r2SCAN molecular dynamics run on clean Cu(100), recoil ejection of Cu from the surface, Cu recoil launched 25° from the outward surface normal at a random unobstructed azimuth, the Cu being outermost with 8 Cu-Cu bonds to the surface, 1.01 nm² simulation cell, 0 K (remark: not checked against measurements; may be off, as the trajectory didn't conserve energy well) finished: estimated outward translational energy of the desorbed Cu atom after a recoil of 6.872 eV = 0.27 eV